| Compound | Space group | Method | Remark | Total magnetic moment per atom [μ_B/atom] |
|---|---|---|---|---|
| Al2YSi2 | P-3m1 | r²SCAN | - | 0.00 |
| WIrO6 | R-3 | r²SCAN+U | - | 0.00 |
| NbRuIn2Sn3 | R3m | r²SCAN | - | 0.00 |
| Os3MnLi | P2/c | r²SCAN | - | 0.00 |
| Fe2NiPb2Ba2O8 | I4/mmm | r²SCAN+U+rVV10 | - | 0.00 |
| ZnMo2O5 | Cm | r²SCAN | the magnetic order is undecided | 0.03 |
| Be4As2Te | P42/nmc | r²SCAN | - | 0.00 |
| CoIrP | Pnma | r²SCAN | - | 0.00 |
| TiGa2O2 | P2/m | r²SCAN | the magnetic order is undecided | 0.03 |
| Ni7Fe10O24 | P-1 | r²SCAN | - | 0.00 |
| TiCa3OS4 | Cmcm | r²SCAN | - | 0.00 |
| Ta2S5 | Immm | r²SCAN+rVV10 | - | 0.00 |
| CuPdMg | P4mm | r²SCAN | - | 0.00 |
| Mn2MgNa2P2H2 | Cmce | r²SCAN | - | 0.00 |
| VOsNa2O6 | C2/m | HSE06 | - | 0.00 |
| Cu2AsF | P21 | r²SCAN+rVV10 | - | 0.00 |
| PtPdMg2 | Fm-3m | r²SCAN | - | 0.00 |
| Mg3NTe2 | P21/m | r²SCAN+rVV10 | - | 0.00 |
| CoLa2Sb3 | P4/nmm | r²SCAN+rVV10 | the magnetic order is undecided | 0.18 |
| OsNiO4 | I41md | r²SCAN+U | - | 0.01 |
| CrPa2Si2 | C2/m | r²SCAN | - | 0.00 |
| AuCo4Cu5Ca2Ge4O24 | Fddd | r²SCAN | - | 0.05 |
| WMn2ZnO6 | R3 | r²SCAN+U+rVV10 | - | 0.00 |
| K2ZrCl3F3 | P-3 | r²SCAN | - | 0.00 |